Simulation summary

| Formula | Symmetry | System | Theory | Remark | Result |
|---|---|---|---|---|---|
| WTi3CN3 | P3m1 | +1% uniaxial strain along [11-20] | CHGNet 0.3.0 (machine-learned potential) | - | energy relative to the unstrained cell 0.719 meV/atom; uniaxial stress, positive in tension 2.299 GPa |
| Sr2TiSnO6 | Fm-3m, No. 225 | under uniaxial strain of +3% in the [110] direction | rigid-ion Morse (force field) | - | energy relative to the unstrained cell 8.161 meV/atom; uniaxial stress, positive in tension 6.753 GPa |
| InAlN2 | P3m1 | -1.5% uniaxial strain along [0001] | CHGNet 0.3.0+D3(BJ) (machine-learned potential) | - | energy relative to the unstrained cell 1.787 meV/atom; uniaxial stress, positive in tension -2.962 GPa |
| Ba2PbSnO6 | P4/mmm, No. 123 | under biaxial strain of -2.25% in the (001) plane | PET-MAD-S 1.6 (machine-learned potential) | - | energy relative to the unstrained cell 15.16 meV/atom; mean in-plane stress, positive in tension -7.443 GPa |
| GaB5As6 | Pmm2, No. 25 | under uniaxial strain of -2% in the [001] direction | LDA | - | energy relative to the unstrained cell 3.848 meV/atom; uniaxial stress, positive in tension -4.194 GPa |
| FeBi2Se4 | - | ultrathin sheet, strained +3% along both in-plane axes | MACE-MPA-0 (machine-learned potential) | - | energy relative to the unstrained cell 11.35 meV/atom; mean in-plane stress, positive in tension 2.920 N/m |
| zinc-blende gallium mononitride | - | under biaxial strain of +0.8% in the (001) plane | MACE-MPA-0 (machine-learned potential) | - | energy relative to the unstrained cell 0.992 meV/atom; mean in-plane stress, positive in tension 1.693 GPa |
| hexagonal cesium cadmium tribromide | - | [0001] axis strained by +1%, remaining dimensions unchanged | PET-OMAD-S (machine-learned potential) | - | energy relative to the unstrained cell 0.303 meV/atom; uniaxial stress, positive in tension 0.293 GPa |
| platinic oxide (PtO2) | - | ultrathin sheet, strained -0.8% along both in-plane axes | PW91 | - | energy relative to the unstrained cell 2.084 meV/atom; mean in-plane stress, positive in tension -1.470 N/m |
| ZnBi2O6 | P42/mnm | +3% biaxial strain in the (001) plane | PET-OMat-S (machine-learned potential) | - | energy relative to the unstrained cell 12.38 meV/atom; mean in-plane stress, positive in tension 4.732 GPa |
| SiO2 | Ima2 | +1.5% uniaxial strain along [100], other dimensions held | PET-MAD-S 1.6 (machine-learned potential) | - | energy relative to the unstrained cell 1.057 meV/atom; uniaxial stress, positive in tension 1.255 GPa |
| ordered W0.5Mo0.5O3 | P21, No. 4 | under uniaxial strain of +3% in the [100] direction | SevenNet-l3i5 (machine-learned potential) | - | energy relative to the unstrained cell 3.658 meV/atom; uniaxial stress, positive in tension 2.511 GPa |
| MgFe2O4 | I41/amd | -2.4% uniaxial strain along [100], other dimensions held | PBEsol | doubtful | energy relative to the unstrained cell 5.154 meV/atom |
| VNbO4 | Cmmm, No. 65 | under biaxial strain of +2% in the (100) plane | MACE-MPA-0 (machine-learned potential) | - | energy relative to the unstrained cell 10.69 meV/atom; mean in-plane stress, positive in tension 7.112 GPa |
| zinc-blende CdTe | F-43m | +2.4% biaxial strain in the (001) plane, other dimensions held | SCAN | - | energy relative to the unstrained cell 10.12 meV/atom; mean in-plane stress, positive in tension 1.886 GPa |
| Pt7NiGe2Si6 | Pm | -0.8% uniaxial strain along [100] | SevenNet-0 (machine-learned potential) | - | energy relative to the unstrained cell 0.264 meV/atom; uniaxial stress, positive in tension -0.673 GPa |
| In3AsSb2 | Imm2 | -0.75% uniaxial strain along [100] | MACE-MPA-0 (machine-learned potential) | - | energy relative to the unstrained cell 0.303 meV/atom; uniaxial stress, positive in tension -0.386 GPa |
| CoNiSi2As2 | R3m, No. 160 | shear strain of +1.2% between the [1-100] and [11-20] directions | PET-OMat-S (machine-learned potential) | - | energy relative to the unstrained cell 0.081 meV/atom; shear stress 0.144 GPa |
| CuMnSb | I-4m2 | +1% uniaxial strain along [001] | PET-OMat-S (machine-learned potential) | - | energy relative to the unstrained cell 0.278 meV/atom; uniaxial stress, positive in tension 0.459 GPa |
| ordered Cd0.5Zn0.5O | P3m1, No. 156 | shear strain of +4.5% between the [0001] and [1-100] directions | PBE0 | doubtful: it includes the strain energy of another functional's geometry | energy relative to the unstrained cell 2.275 meV/atom |
| lanthanum indium oxide (LaInO3) | R-3c, No. 167 | under uniaxial strain of -2% in the [0001] direction | PBE | - | energy relative to the unstrained cell 2.691 meV/atom; uniaxial stress, positive in tension -3.050 GPa |
| D019 trititanium aluminide | - | under biaxial strain of -0.75% in the (0001) plane | r2SCAN | - | energy relative to the unstrained cell 1.823 meV/atom; mean in-plane stress, positive in tension -1.804 GPa |
| ordered LiAgSnSb1.5As0.5 | Fmm2, No. 42 | under biaxial strain of -2.4% in the (100) plane | PBE | - | energy relative to the unstrained cell 6.762 meV/atom; mean in-plane stress, positive in tension -1.675 GPa |
| ordered GaTe0.25Se0.5S0.25 | P3m1, No. 156 | under biaxial strain of -4.5% in the (0001) plane | PBE+D3(BJ) | - | energy relative to the unstrained cell 38.41 meV/atom; mean in-plane stress, positive in tension -5.786 GPa |